Calculated properties

Formula; Symmetry; Case; lab value; Method; Result
ordered Cs0.5K0.5F; P4/mmm; neutral cesium vacancy (V_Cs), 32-atom simulation cell; -; DFT-PBEsol; "computed max. energy gap near E_F 5.264 eV; computed energy of the lowest unoccupied state relative to the highest occupied state 0.000 eV"
WMo3Se8; Pmm2; -; -; DFT-HSE06; "computed max. energy gap near E_F 1.259 eV; computed energy of the lowest unoccupied state relative to the highest occupied state 1.259 eV"
Sr4As2O; I4/mmm; La substituting for Sr (10-fold site), 1 in 20; -; PBEsol+D3(BJ); "computed max. energy gap near E_F 1.094 eV; computed energy of the lowest unoccupied state relative to the highest occupied state 0.000 eV"
MgZn5O6; P3m1; chlorine substitutional on oxygen (Cl_O) (site 3 of 6), 1 of 18 replaced; -; DFT (LDA); "computed max. energy gap near E_F 0.771 eV; computed energy of the lowest unoccupied state relative to the highest occupied state 0.000 eV"
ScInAlN3; P3m1; -; -; HSEsol; "computed max. energy gap near E_F 2.818 eV; computed energy of the lowest unoccupied state relative to the highest occupied state 2.818 eV"
Ga3P2As; Cm; selenium substitutional on arsenic (Se_As) (site 2 of 2), 1 of 6 replaced; -; DFT-r2SCAN; "computed max. energy gap near E_F 1.640 eV; computed energy of the lowest unoccupied state relative to the highest occupied state 0.000 eV"
Al4GeO8; C2/m; neutral oxygen vacancy (V_O) (next to 2 Al and 1 Ge), 26-atom simulation cell; -; HSE06@PBE; "computed max. energy gap near E_F 3.613 eV; computed energy of the lowest unoccupied state relative to the highest occupied state 3.613 eV"
InGa2Al3N6; Cm; -; -; DFT-PBEsol; "computed max. energy gap near E_F 2.108 eV; computed energy of the lowest unoccupied state relative to the highest occupied state 2.108 eV"
GaAl5As6; P3m1; -; -; B3LYP; "computed max. energy gap near E_F 2.415 eV; computed energy of the lowest unoccupied state relative to the highest occupied state 2.415 eV"
Cu4SnP10; R3m; -; -; WC; "computed max. energy gap near E_F 0.358 eV; computed energy of the lowest unoccupied state relative to the highest occupied state 0.358 eV"
ZnAl2O4 spinel; Fd-3m; Ga substituting for Zn, 25% Ga; -; DFT-r2SCAN; "computed max. energy gap near E_F 3.981 eV; computed energy of the lowest unoccupied state relative to the highest occupied state 0.000 eV"
cubic barium stannate; -; vanadium substitutional on tin, doped with 25% vanadium; undoped BaSnO3 (perovskite, Pm-3m): band gap = 3.1 eV; DFT-HSE06; "computed max. energy gap near E_F 1.489 eV; computed energy of the lowest unoccupied state relative to the highest occupied state 1.352 eV; total spin moment m_s of the cell 1 Bohr magnetons; largest atomic spin magnetic moment 1.018 Bohr magnetons"